Computed values

formula	space group	system	theory	remark	result
ordered Ga₀.₅Al₀.₅N	P3m1	-	DFT (r2SCAN)	-	unit-cell edge length a 3.143 Å; cell length c 5.093 Å; mass density 4.752 g/cm³; average nearest-neighbor distance 1.906 Å; average distance between Ga and its 4 nearest neighbours 1.940 Å
Be₂CaAs₂	P-3m1	-	DFT (PBEsol)	-	calculated E_gap 0.58 eV
As₂Se₂S	-	ultrathin sheet	WC	doubtful: it includes the strain energy of another functional's geometry	formation energy from the elements -0.05 eV atom⁻¹
zinc-blende InP	F-43m	Ga substituting for In, 1 in 16	DFT (LDA)	-	unit-cell edge length a 5.806 Å; mean dopant-site bond length (CN = 4) 2.370 Å; change in average atomic volume -1.393 %